Calculated properties

Formula; Case; Theory; Remark; Interatomic distance from the attacked Si center to the Cl of the reacting molecule [angstrom]
porous organosilica glass (SiCOH) with Me/Si = 2/3 (simulation cell: Si₂₇C₁₈O₄₅H₅₄); reaction Si-CH3 + HCl → Si-Cl + CH4 of one molecule with one Si-CH3 bond, product of attack on Si (linked to 3 O, 1 C) with C leaving (linked to 3 H, 1 Si, at 111°/111°/112° to the bond), for one representative linkage of 1.84 Å; r²SCAN+rVV10; the glass is a bond-switching model; 2.05
non-crystalline SiCN hydrogenated to 39 at.% H (cell formula Si₃₆N₂₂C₂₈H₅₄); reaction Si-CH3 + HCl → Si-Cl + CH4 of one molecule with one Si-CH3 bond, reaction product from one 1.87 Å bond picked for low TS energy, with 1 N and 3 C on the attacked Si and 3 H and 1 Si on the leaving C, whose other bonds made 111°, 111° and 112° with the reacting bond; r²SCAN+rVV10; the glass is a bond-switching model; 2.10